{"formula": "LuB₂C₂", "sg": "P4/mbm, #127", "xc": "r²SCAN", "unscreened plasma energy of free electrons [eV]": 5.31, "lowest plasmon [eV]": 1.71, "width of clear window above plasmon [eV]": 0.00, "sunlight absorbed by an opaque piece [%]": 46, "daylight through a 10 nm film [%]": 63, "width of hyperbolic range [eV]": 0.17}
{"formula": "Sc₂RhPt", "sg": "P4/mmm, #123", "xc": "r²SCAN", "unscreened plasma energy of free electrons [eV]": 5.98, "least unscreened plasma energy over polarisations [eV]": 5.48, "lowest plasmon [eV]": 11.58, "plasmonic quality −ε1/ε2 at 633 nm": 0.85, "sunlight absorbed by an opaque piece [%]": 37, "daylight through a 10 nm film [%]": 52}
{"formula": "Sc₃Pt₄In", "sg": "Pmma, #51", "xc": "r²SCAN", "unscreened plasma energy of free electrons [eV]": 5.59, "least unscreened plasma energy over polarisations [eV]": 5.01, "lowest plasmon [eV]": 11.98, "plasmonic quality −ε1/ε2 at 633 nm": 1.2, "sunlight absorbed by an opaque piece [%]": 34, "daylight through a 10 nm film [%]": 55}
{"formula": "Cu₂O₃", "sg": "Cmmm, #65", "xc": "r²SCAN", "unscreened plasma energy of free electrons [eV]": 2.31, "least unscreened plasma energy over polarisations [eV]": 1.14, "lowest plasmon [eV]": 5.32, "sunlight absorbed by an opaque piece [%]": 52, "daylight through a 10 nm film [%]": 34, "width of hyperbolic range [eV]": 0.28}
{"formula": "Pt₅Zn₄In", "sg": "P4/mmm, #123", "xc": "r²SCAN", "unscreened plasma energy of free electrons [eV]": 6.84, "least unscreened plasma energy over polarisations [eV]": 6.13, "plasmonic quality −ε1/ε2 at 633 nm": 0.41, "sunlight absorbed by an opaque piece [%]": 35, "daylight through a 10 nm film [%]": 35, "width of hyperbolic range [eV]": 0.00}
{"formula": "Ta₆Ru₅Pd", "sg": "Immm, #71", "xc": "r²SCAN", "unscreened plasma energy of free electrons [eV]": 4.57, "least unscreened plasma energy over polarisations [eV]": 4.48, "lowest plasmon [eV]": 16.25, "sunlight absorbed by an opaque piece [%]": 39, "daylight through a 10 nm film [%]": 17, "width of hyperbolic range [eV]": 0.00}
{"formula": "Y₃Zr₃NbN₈", "sg": "R-3m, #166", "xc": "r²SCAN", "unscreened plasma energy of free electrons [eV]": 4.34, "lowest plasmon [eV]": 1.67, "width of clear window above plasmon [eV]": 0.00, "sunlight absorbed by an opaque piece [%]": 58, "daylight through a 10 nm film [%]": 85, "width of hyperbolic range [eV]": 0.00}
{"formula": "SrAg₂GaSn", "sg": "Imm2, #44", "xc": "r²SCAN", "unscreened plasma energy of free electrons [eV]": 4.68, "least unscreened plasma energy over polarisations [eV]": 4.14, "lowest plasmon [eV]": 11.55, "sunlight absorbed by an opaque piece [%]": 42, "daylight through a 10 nm film [%]": 20, "width of hyperbolic range [eV]": 0.00}
{"formula": "Mg₄In₇Ga", "sg": "P-1, #2", "xc": "r²SCAN", "unscreened plasma energy of free electrons [eV]": 6.91, "least unscreened plasma energy over polarisations [eV]": 6.64, "lowest plasmon [eV]": 11.53, "plasmonic quality −ε1/ε2 at 633 nm": 2.0, "sunlight absorbed by an opaque piece [%]": 12, "daylight through a 10 nm film [%]": 13}
{"formula": "La2YAl2", "sg": "P4/mbm", "xc": "r²SCAN", "unscreened plasma energy of free electrons [eV]": 2.55, "lowest plasmon [eV]": 11.88, "plasmonic quality −ε1/ε2 at 633 nm": 0.02, "sunlight absorbed by an opaque piece [%]": 42, "daylight through a 10 nm film [%]": 31, "width of hyperbolic range [eV]": 0.00}
{"formula": "Hf₄AlC₂Sb", "sg": "P-6m2, #187", "xc": "r²SCAN", "unscreened plasma energy of free electrons [eV]": 4.25, "least unscreened plasma energy over polarisations [eV]": 2.05, "lowest plasmon [eV]": 19.06, "plasmonic quality −ε1/ε2 at 633 nm": 0.16, "sunlight absorbed by an opaque piece [%]": 43, "daylight through a 10 nm film [%]": 30}
{"formula": "SrCaAgIn", "sg": "F-43m, #216", "xc": "r²SCAN", "unscreened plasma energy of free electrons [eV]": 4.84, "lowest plasmon [eV]": 10.24, "plasmonic quality −ε1/ε2 at 633 nm": 0.01, "sunlight absorbed by an opaque piece [%]": 38, "daylight through a 10 nm film [%]": 38, "mean interband ε2 from 800 to 2500 nm": 17}